Calculated properties

MnSbF₈ [Pbam, No. 55]
functional: r2SCAN+U+rVV10
density: 4.27 g/cm³
formation energy with respect to competing phases: 33 meV/atom

Th₃Mn₂N₆ [I4/mmm, No. 139]
functional: r²SCAN
ΔEf: -1.36 eV atom⁻¹

Ga₂Fe₆TiGe₄ [P6/mmm, No. 191]
functional: r²SCAN
ΔEf: -0.17 eV atom⁻¹

CdGd₃N [Pm3̄m, No. 221]
functional: r²SCAN
density: 8.53 g/cm³
formation energy with respect to competing phases: -21 meV/atom
atomization energy per atom: 4.46 eV atom⁻¹
total DOS at the Fermi energy: 0.49 per eV per atom